Simulation summary

formula & space group & method & theoretical band gap [eV] \\
\hline
LiAgAl$_2$Te$_4$ & I$\bar{4}$ & DFT-HSE06 & 2.72 \\